Crystal & Space group & Case & Theory & Remark & Result \\
\hline
C-type scandium sesquioxide & - & point defect Al$_\text{i}$, at the lowest point of the migration energy curve & HSE06 & a rival form or path lies close; not checked against measurements & relaxation volume (charge +3, Fermi level at the valence band top) 16.3 Å³; relaxation volume (charge +3, Fermi level at the conduction band bottom) 20.2 Å³ \\
monoclinic zirconium(IV) oxide & P2$_1$/c & Nb$_\text{Zr}$-Y$_\text{Zr}$ associate, lowest-energy structure taken separately for each charge & DD-r2SCAN & not checked against measurements & relaxation volume (charge +1, Fermi level at the valence band top) 2.0 Å³; relaxation volume (charge +1, Fermi level at the conduction band bottom) 2.3 Å³ \\
gallium monoarsenide (GaAs) & - & point defect Pd$_\text{Ga}$, lowest-energy structure taken separately for each charge & HSE06 & the spin is unsure & relaxation volume (charge 0) 0.1 Å³; slope of the formation energy with tensile biaxial strain in the (001) plane (charge 0) -1 meV/%; slope of the formation energy with tensile strain under uniaxial stress along [110] (charge 0) 0 meV/% \\
niobium subnitride (Nb$_2$N) & P$\bar{3}$1m & V_Nb–O complex, O coordination: 5 Nb + 2 N & r²SCAN & rough, from a coarse k-mesh & relaxation volume -1.9 Å³ \\
m-hafnium(IV) oxide & - & Ti$_\text{Hf}$-V$_\text{O}$ associate, lowest-energy structure taken separately for each charge & DD-r2SCAN & not checked against measurements & relaxation volume (charge +1, Fermi level at the valence band top) -3.5 Å³; relaxation volume (charge +1, Fermi level at the conduction band bottom) -2.3 Å³ \\
4H-carborundum & P6$_3$mc & V$_\text{Si}$-H$_\text{i}$ associate, lowest-energy structure taken separately for each charge & r²SCAN & not checked against measurements & relaxation volume (charge -2, Fermi level at the valence band top) 3.8 Å³; relaxation volume (charge -2, Fermi level at the conduction band bottom) 3.1 Å³; slope of the formation energy with tensile biaxial strain in the (001) plane (charge -2, Fermi level at the valence band top) -13 meV/%; slope of the formation energy with tensile strain under uniaxial stress along [100] (charge -2, Fermi level at the valence band top, minimum over orientations) -21 meV/%; slope of the formation energy with tensile strain under uniaxial stress along [100] (charge -2, Fermi level at the valence band top, maximum over orientations) 15 meV/% \\
BN & F-43m & Be on B's site next to C on N's site, in its lowest form at each charge & DD-r2SCAN & not checked against measurements & relaxation volume (charge 0) 5.0 Å³; slope of the formation energy with tensile biaxial strain in the (001) plane (charge 0) -201 meV/%; slope of the formation energy with tensile strain under uniaxial stress along [110] (charge 0, minimum over orientations) -130 meV/%; slope of the formation energy with tensile strain under uniaxial stress along [110] (charge 0, maximum over orientations) -73 meV/% \\
alpha-quartz GeO2 & P3121 & F on O's site next to F on O's site, in its lowest form at each charge & r²SCAN & not checked against measurements & relaxation volume (charge 0) 7.2 Å³; slope of the formation energy with tensile biaxial strain in the (001) plane (charge 0) -52 meV/%; slope of the formation energy with tensile strain under uniaxial stress along [100] (charge 0, minimum over orientations) -27 meV/%; slope of the formation energy with tensile strain under uniaxial stress along [100] (charge 0, maximum over orientations) -2 meV/% \\
germanium (Ge) & - & point defect Se$_\text{Ge}$, lowest-energy structure taken separately for each charge & HSE06 & - & relaxation volume (charge +1, Fermi level at the valence band top) 10.9 Å³; relaxation volume (charge +1, Fermi level at the conduction band bottom) 19.0 Å³; slope of the formation energy with tensile biaxial strain in the (001) plane (charge +1, Fermi level at the valence band top) -64 meV/%; slope of the formation energy with tensile strain under uniaxial stress along [110] (charge +1, Fermi level at the valence band top) -31 meV/% \\
Pt2Si & I4/mmm & interstitial N next to a vacancy of Si, in a hole beside the vacant site & r²SCAN & - & relaxation volume (216-site supercell) 3.0 Å³; distance from the defect atom to the nearest Si atom 1.71 Å; distance from the N defect atom to the center of the vacant site 2.43 Å; Bader charge of the N defect atom -1.33 e \\
alpha-Al2O3 & R-3c & C on Al's site next to a vacancy of Al, in its lowest form at each charge & r²SCAN & not checked against measurements & relaxation volume (charge -2, Fermi level at the valence band top) 5.9 Å³; relaxation volume (charge -2, Fermi level at the conduction band bottom) -10.0 Å³; slope of the formation energy with tensile biaxial strain in the (001) plane (charge -2, Fermi level at the valence band top) -169 meV/%; slope of the formation energy with tensile strain under uniaxial stress along [100] (charge -2, Fermi level at the valence band top) -60 meV/% \\
cubic yttrium sesquioxide & - & point defect Pd$_\text{i}$, at the lowest point of the migration energy curve & PBEsol & a rival form or path lies close; not checked against measurements & relaxation volume (charge 0) 15.7 Å³ \\
aluminium arsenide (AlAs) & - & Si$_\text{Al}$-V$_\text{As}$ associate, lowest-energy structure taken separately for each charge & DD-r2SCAN & not checked against measurements & relaxation volume (charge -1, Fermi level at the valence band top) -26.7 Å³; relaxation volume (charge -1, Fermi level at the conduction band bottom) -23.8 Å³; slope of the formation energy with tensile biaxial strain in the (001) plane (charge -1, Fermi level at the valence band top, minimum over orientations) 131 meV/%; slope of the formation energy with tensile biaxial strain in the (001) plane (charge -1, Fermi level at the valence band top, maximum over orientations) 147 meV/%; slope of the formation energy with tensile strain under uniaxial stress along [110] (charge -1, Fermi level at the valence band top, minimum over orientations) -12 meV/%; slope of the formation energy with tensile strain under uniaxial stress along [110] (charge -1, Fermi level at the valence band top, maximum over orientations) 141 meV/% \\
titanium diboride (TiB$_2$) & P6/mmm & V_B–C complex, C coordinated by 3 B & r²SCAN & rough, from a coarse k-mesh & relaxation volume -2.2 Å³ \\
aluminium nitride (AlN) & - & C$_\text{N}$-Hf$_\text{Al}$ associate, lowest-energy structure taken separately for each charge & r²SCAN & not checked against measurements & relaxation volume (charge 0) 11.0 Å³; slope of the formation energy with tensile biaxial strain in the (001) plane (charge 0) -309 meV/%; slope of the formation energy with tensile strain under uniaxial stress along [100] (charge 0) -110 meV/% \\
gallium monophosphide (GaP) & - & point defect Hf$_\text{Ga}$, lowest-energy structure taken separately for each charge & r²SCAN & not checked against measurements & relaxation volume (charge 0) 11.5 Å³; slope of the formation energy with tensile biaxial strain in the (001) plane (charge 0, minimum over orientations) -83 meV/%; slope of the formation energy with tensile biaxial strain in the (001) plane (charge 0, maximum over orientations) -52 meV/%; slope of the formation energy with tensile strain under uniaxial stress along [110] (charge 0, minimum over orientations) -41 meV/%; slope of the formation energy with tensile strain under uniaxial stress along [110] (charge 0, maximum over orientations) -25 meV/% \\